compound, system, theory, remark, Cu 2p3/2 core-level binding energy relative to EF (calibrated against one experimental peak) [eV], XPS chemical shift of Cu 2p3/2 from the substrate component [eV]
bare Cu(111), "surface Cu atom (bonded to 9 Cu, and to O of the adsorbate; 0.2 Å above the adsorbate-free surface's top heavy atom; one of 2 alike) beside intact adsorbed Hf(OtBu)4, coverage 0.67 per nm²", RPBE ΔSCF on r2SCAN+rVV10 geometries, "its lab check passed, but had no case like this", 932.39, -0.42